First-principles data

formula & symmetry & system & functional & remark & result \\
\hline
Fe₂SbTe & P6̄m2, #187 & - & GGA-PBEsol & - & magnetization M 0.58 Bohr magnetons per atom \\
NiCu & P3̄m1, #164 & - & MACE-MPA-0 (machine-learned potential) & - & atomic volume 11.4 Å³/atom \\
chalcopyrite magnesium germanium phosphide & - & - & GLLB-SC & doubtful & conduction-band effective mass 0.42 m₀ \\
BiAsSe₂Te & - & ultrathin sheet, bilayer, parallel stacking, Te over Bi & LDA & - & interlayer binding energy of the bilayer 0.233 J m-2 \\
calcite-type aluminum orthoborate & R3̄c, #167 & - & GGA-PBE & - & conduction-band effective mass 0.93 m₀ \\
ZrTaSi₂ & Pmn2₁, #31 & - & PET-MAD-S 1.6 (machine-learned potential) & - & G_Hill 100.2 GPa; E_Hill 250.3 GPa; ω_max(Γ) of the simulation cell 441.2 cm^-1 \\
ordered In₀.₂₅Ga₀.₇₅As₀.₅P₀.₅ & Pm, #6 & superlattice, 4/4 stacking & PET-OMAD-S (machine-learned potential) & - & atomic volume 22.6 Å³/atom \\
Cu₃TeSe & Pmm2, #25 & superlattice, 3/3 stacking & PET-OMat-S (machine-learned potential) & - & formation energy from the elements -0.07 eV per atom \\
YAl₂SiGe & P3m1, #156 & superlattice, 1/1 stacking & GGA-PBE & - & formation energy from the elements -0.41 eV per atom \\
GeSiAs₂O & Cc, #9 & - & MACE-MPA-0 (machine-learned potential) & - & formation energy from the elements -0.58 eV per atom \\
SnBiSbTe₄ & - & ultrathin sheet, bilayer, 180° twist, Te on top of Bi & r2SCAN+rVV10 & doubtful & IP 5.15 eV \\
PdIr & P-6m2 & 1 + 1 superlattice & GGA-PBE & - & K0 254 GPa \\